First-principles data

formula  symmetry  case  method  remark  equilibrium activation energy of diffusion by V vacancies, from its most stable site (V-rich) [eV]  equilibrium activation energy of diffusion by V vacancies, from its most stable site (N-rich) [eV]
divanadium nitride  P-31m  Zn solute, rich limits from the elemental reference phases or the onset of spontaneous vacancy formation, neglecting secondary compound phases  DFT (r2SCAN)  this method missed its lab check; this route is in doubt  5.22  3.58